rhombohedral SrHgCl₃ [No. 161] / vdW-DF-C09 / V/N: 29.8 A^3/atom
monoclinic lithium tellurite (Li₂TeO₃) [No. 9], -1% biaxial strain in the (100) plane / DFT (LDA) / calculated band gap: 2.71 eV
monoclinic Zr₂TiPtSi₄ [No. 6], -1% biaxial strain in the (001) plane / optB88-vdW (remark: doubtful: the average over energy may be far from the value at the Fermi level itself, and can even change the other way) / density of states N(E) averaged over approximately E_F ± 0.2 eV: 0.463 states/eV per atom
rock-salt NaCl [Fm-3m], on the lattice of AgCl / DFT (PBEsol) / calculated smallest valence-to-conduction band gap at the same k-point: 5.137 eV; vs experiment: unstrained NaCl (NaCl structure, Fm-3m): band gap 8.5 eV (approximate value)
Ga2AlNAs2 [Imm2] / PBE+D4 / formation enthalpy: -0.32 eV per atom
orthorhombic ZrTiGe₂Si₂ [No. 22], -0.75% biaxial strain in the (001) plane / DFT (PBEsol) / V/N: 15.8 A^3/atom
trigonal AgGaSeTe [No. 156] / PET-MAD-S 1.6 (machine-learned potential) / formation enthalpy: -0.36 eV per atom
fluorite-type cobalt disilicide [No. 225], -3% biaxial strain in the (001) plane / DFT (PBEsol) / calculated density: 5.169 g/cc / mean nearest-neighbour (NN) spacing: 2.292 angstrom / d_min(Co–first shell): 2.292 angstrom / longest Co bond length in the first coordination shell: 2.292 angstrom / lattice strain Δd/d_0 of the (001) planes: 4.038 %; vs experiment: unstrained CoSi2 (CaF2 type, Fm-3m): density 4.92 g/cm³